{"compound": "N2O adsorbed on a freestanding MoS2 monolayer with one S vacancy per 16 top-layer S sites", "system": "coverage 0.72 per nm², reacted: split into N2 (unbound) and O (on Mo), 1 N-O bond opened", "method": "r²SCAN+rVV10", "remark": "not checked against measurements; other products may be lower", "reactive adsorption energy from the gas (negative if exothermic) [eV]": -4.88}
{"compound": "NF3 adsorbed on Ir(111), with a quarter layer of O in fcc hollows (2×2)", "system": "coverage 0.98 per nm², reacted: split into NO (with O from the surface, unbound) and 3 × F (on Ir), 3 F-N bonds opened", "method": "rev-vdW-DF2", "remark": "not checked against measurements; other products may be lower", "reactive adsorption energy from the gas (negative if exothermic) [eV]": -3.41}
{"compound": "HBr/Pt(111), clean surface", "system": "coverage 0.94 per nm², reacted: split into Br (on Pt) and H (on Pt), 1 Br-H bond opened", "method": "RPBE", "remark": "the same calculation in r2SCAN+rVV10 missed its lab check", "reactive adsorption energy from the gas (negative if exothermic) [eV]": -0.90}
{"compound": "O2 on bare TiN(111) (Ti termination)", "system": "coverage 1.08 per nm², reacted: split into 2 × O (on Ti), 1 O-O bond opened", "method": "r²SCAN+rVV10", "remark": "this method missed its lab check; the slab's magnetism is unchecked; the slab's magnetism is probably much exaggerated", "reactive adsorption energy from the gas (negative if exothermic) [eV]": -11.58}
{"compound": "Si(100)-(2×1) with one F on each dimer atom and adsorbed Cl2", "system": "coverage 0.85 per nm², reacted: split into 2 × Cl (on Si), 1 Cl-Cl bond opened", "method": "RPBE-D3//r²SCAN+rVV10", "remark": "not checked against measurements; other products may be lower", "reactive adsorption energy from the gas (negative if exothermic) [eV]": -3.28}
{"compound": "ZnEt2 adsorbed on bare wurtzite ZnO(10-10)", "system": "coverage 0.54 per nm², reacted: split into ZnC2H5 (on O) and C2H5 (on Zn), 1 Zn-C bond opened", "method": "rev-vdW-DF2//r²SCAN+rVV10", "remark": "not checked against measurements; other products may be lower", "reactive adsorption energy from the gas (negative if exothermic) [eV]": -1.47}
{"compound": "SiH2(NEt2)2 adsorbed on bare Co(0001)", "system": "coverage 0.68 per nm², reacted: split into SiC8H21N2 (on Co) and H (on Co), 1 Si-H bond opened", "method": "r²SCAN+rVV10", "remark": "this method missed its lab check; other products may be lower", "reactive adsorption energy from the gas (negative if exothermic) [eV]": -3.18}
{"compound": "clean Si-Co-Si trilayer-terminated CoSi2(111) with adsorbed SF4", "system": "coverage 0.91 per nm², reacted: split into SF (on Co and Si) and 3 × F (on Si), 3 S-F bonds opened", "method": "rev-vdW-DF2", "remark": "not checked against measurements; other products may be lower", "reactive adsorption energy from the gas (negative if exothermic) [eV]": -6.76}
{"compound": "Ta(NMe2)5 adsorbed on α-cristobalite SiO2(101) with 4.9 single silanols per nm²", "system": "coverage 0.61 per nm², reacted: TaC10H31N5 (with H from the surface, on O)", "method": "RPBE-D3//r²SCAN+rVV10", "remark": "the same calculation in r2SCAN+rVV10 missed its lab check; other products may be lower", "reactive adsorption energy from the gas (negative if exothermic) [eV]": -1.64}
{"compound": "acetic acid adsorbed on GaN(0001), with NH2 on three in four of the top Ga atoms and NH3 on the rest", "system": "coverage 0.95 per nm², reacted: split into C2H3O2 (unbound) and H (on N), 1 O-H bond opened", "method": "rev-vdW-DF2//r²SCAN+rVV10", "remark": "not checked against measurements; the slab has an unscreened polarization field; other products may be lower", "reactive adsorption energy from the gas (negative if exothermic) [eV]": -0.70}
{"compound": "HNO3/Cu(111), clean surface", "system": "coverage 1.14 per nm², reacted: split into NO2 (on Cu) and OH (on Cu), 1 N-O bond opened", "method": "r²SCAN+rVV10", "remark": "this method missed its lab check; other products may be lower", "reactive adsorption energy from the gas (negative if exothermic) [eV]": -2.71}
{"compound": "HI adsorbate on non-crystalline HfO2 with an areal density of 6.7 OH groups per nm²", "system": "coverage 0.84 per nm², reacted: split into I (on Hf) and H (on O), 1 I-H bond opened", "method": "r²SCAN+rVV10", "remark": "not checked against measurements; one small patch, and a learned potential made the glass; other products may be lower", "reactive adsorption energy from the gas (negative if exothermic) [eV]": -1.54}
{"compound": "HF on clean AlN(10-10)", "system": "coverage 1.08 per nm², reacted: split into F (on Al) and H (on N), 1 F-H bond opened", "method": "ωB97M-V//r²SCAN+rVV10", "remark": "not checked against measurements", "reactive adsorption energy from the gas (negative if exothermic) [eV]": -3.62}
{"compound": "Si2Cl6/anatase TiO2(101) adsorption system with a bare substrate", "system": "coverage 0.86 per nm², reacted: split into SiOCl3 (with O from the surface, unbound), Cl (on Ti) and SiCl2 (on O), 1 Si-Si and 1 Si-Cl bonds opened", "method": "RPBE-D3//r²SCAN+rVV10", "remark": "not checked against measurements; electrons probably enter the slab's conduction band, so it's sensitive to the cell and method; other products may be lower", "reactive adsorption energy from the gas (negative if exothermic) [eV]": -1.58}
{"compound": "H2S/Ni(100), clean surface", "system": "coverage 1.04 per nm², reacted: split into S (on Ni) and 2 × H (on Ni), 2 S-H bonds opened", "method": "vdW-DF2", "remark": "the same calculation in r2SCAN+rVV10 missed its lab check; other products may be lower", "reactive adsorption energy from the gas (negative if exothermic) [eV]": -2.44}
{"compound": "NF3 adsorbed on bare C54-TiSi2(001)", "system": "coverage 0.64 per nm², reacted: split into N (on Si and Ti), F (on Si) and 2 × F (on Ti), 3 F-N bonds opened", "method": "rev-vdW-DF2", "remark": "not checked against measurements; the thin slab distorts; the surface is metastable, as it has a lower form; other products may be lower", "reactive adsorption energy from the gas (negative if exothermic) [eV]": -12.84}
{"compound": "H2Se/Ge(100) adsorption system, bare p(2×2) substrate with buckled dimers", "system": "coverage 0.78 per nm², reacted: split into SeH (on Ge) and H (on Ge), 1 Se-H bond opened", "method": "RPBE-D3//r²SCAN+rVV10", "remark": "the same calculation in r2SCAN+rVV10 missed its lab check; other products may be lower", "reactive adsorption energy from the gas (negative if exothermic) [eV]": -1.38}
{"compound": "WF6 adsorbed on fluorinated bixbyite In2O3(111) with 3.4 bridging F per nm²", "system": "coverage 0.56 per nm², reacted: split into WF5 (on In and O) and F (on In), 1 W-F bond opened", "method": "r²SCAN+rVV10", "remark": "not checked against measurements; other products may be lower", "reactive adsorption energy from the gas (negative if exothermic) [eV]": -2.15}
{"compound": "ClF3/amorphous InGaZnO4 adsorption system with a bare substrate", "system": "coverage 0.86 per nm², reacted: split into F2Cl (on In and O) and F (on Zn), 1 Cl-F bond opened", "method": "RPBE-D3//r²SCAN+rVV10", "remark": "not checked against measurements; one small patch, and a learned potential made the glass; other products may be lower", "reactive adsorption energy from the gas (negative if exothermic) [eV]": -2.21}
{"compound": "3-hexyne adsorbed on amorphous Si3N4 with 4.3 NH2 and 4.3 NH per nm²", "system": "coverage 0.86 per nm², reacted: 1 of its C on 1 N, 1 of its C on 1 Si, inserted into a surface bond, and in the surface 1 Si-N bond opened", "method": "r²SCAN+rVV10", "remark": "not checked against measurements; one small patch, and a learned potential made the glass; the surface is metastable, as it has a lower form; other products may be lower", "reactive adsorption energy from the gas (negative if exothermic) [eV]": -1.66}
{"compound": "CF2 on clean RuAl(110)", "system": "coverage 1.00 per nm², reacted: split into CF (on Ru) and F (on Al), 1 C-F bond opened", "method": "vdW-DF2", "remark": "the same calculation in r2SCAN+rVV10 missed its lab check; other products may be lower", "reactive adsorption energy from the gas (negative if exothermic) [eV]": -3.88}
{"compound": "SiH4 adsorbed on the clean m-ZrO2(-111) surface", "system": "coverage 0.75 per nm², reacted: split into SiH3 (on O) and H (on Zr), 1 Si-H bond opened", "method": "rev-vdW-DF2//r²SCAN+rVV10", "remark": "not checked against measurements; other products may be lower", "reactive adsorption energy from the gas (negative if exothermic) [eV]": -0.59}
{"compound": "SiH4 on clean RuO2(110)", "system": "coverage 0.85 per nm², reacted: split into SiH2 (on O and Ru), H (on O) and H (on Ru), 2 Si-H bonds opened", "method": "rev-vdW-DF2", "remark": "the same calculation in r2SCAN+rVV10 missed its lab check; other products may be lower", "reactive adsorption energy from the gas (negative if exothermic) [eV]": -3.16}
{"compound": "HCl adsorbed on bare α-Al2O3(0001)", "system": "coverage 0.73 per nm², reacted: split into Cl (on Al) and H (on O), 1 Cl-H bond opened", "method": "ωB97M-V//r²SCAN+rVV10", "remark": "not checked against measurements", "reactive adsorption energy from the gas (negative if exothermic) [eV]": -2.20}
{"compound": "H2O2 adsorbed on Si0.5Ge0.5(100), with OH on each dimer's Si and H on its Ge, on alternate sides of the row", "system": "coverage 0.82 per nm², reacted: split into O (on Si), OH (on Si) and OH2 (with OH from the surface, unbound), 1 O-O and 1 O-H bonds opened", "method": "ωB97M-V//r²SCAN+rVV10", "remark": "not checked against measurements; one random arrangement of the alloy; other products may be lower", "reactive adsorption energy from the gas (negative if exothermic) [eV]": -5.82}
{"compound": "SiH2(NEt2)2 adsorbed on bare Mo(110)", "system": "coverage 0.65 per nm², reacted: split into SiC8H21N2 (on Mo) and H (on Mo), 1 C-H bond opened", "method": "vdW-DF2", "remark": "the same calculation in r2SCAN+rVV10 missed its lab check; other products may be lower", "reactive adsorption energy from the gas (negative if exothermic) [eV]": -1.62}
{"compound": "thiophene adsorbed on bare W(110)", "system": "coverage 0.88 per nm², reacted: split into C4H4 (on W) and S (on W), 2 S-C bonds opened", "method": "rev-vdW-DF2", "remark": "the same calculation in r2SCAN+rVV10 missed its lab check; other products may be lower", "reactive adsorption energy from the gas (negative if exothermic) [eV]": -5.34}
{"compound": "adsorption of WF6 on Ta-terminated θ-TaN(0001) (bare)", "system": "coverage 1.12 per nm², reacted: split into WF4 (on Ta) and 2 × F (on Ta), 2 W-F bonds opened", "method": "r²SCAN+rVV10", "remark": "this method missed its lab check; the surface is metastable, as it has a lower form; other products may be lower", "reactive adsorption energy from the gas (negative if exothermic) [eV]": -6.81}
{"compound": "Cr(CO)6 on an initially clean (010) face of NiSi, orthorhombic Pnma cell, shortest axis b", "system": "coverage 0.89 per nm², reacted: split into CrC5O5 (on Ni and Si) and CO (on Ni), 1 Cr-C bond opened", "method": "r²SCAN+rVV10", "remark": "not checked against measurements; the thin slab distorts; the surface is metastable, as it has a lower form; other products may be lower", "reactive adsorption energy from the gas (negative if exothermic) [eV]": -1.97}
{"compound": "F2 adsorbate on 4H-SiC(0001) with a complete Si–H termination layer", "system": "coverage 1.02 per nm², reacted: split into F (on Si) and HF (with H from the surface, unbound), 1 F-F bond opened", "method": "ωB97M-V//r²SCAN+rVV10", "remark": "not checked against measurements; other products may be lower", "reactive adsorption energy from the gas (negative if exothermic) [eV]": -7.33}
{"compound": "HCl adsorbed on bare In0.5Ga0.5As(110)", "system": "coverage 0.69 per nm², reacted: split into Cl (on In) and H (on As), 1 Cl-H bond opened", "method": "r²SCAN+rVV10", "remark": "this method missed its lab check; the alloy is an ordered stand-in; other products may be lower", "reactive adsorption energy from the gas (negative if exothermic) [eV]": -1.16}
{"compound": "W(CO)6 on clean NiAl(110)", "system": "coverage 1.08 per nm², reacted: split into WC5O5 (on Al and Ni) and CO (on Ni), 1 W-C bond opened", "method": "vdW-DF2", "remark": "the same calculation in r2SCAN+rVV10 missed its lab check; other products may be lower", "reactive adsorption energy from the gas (negative if exothermic) [eV]": -0.48}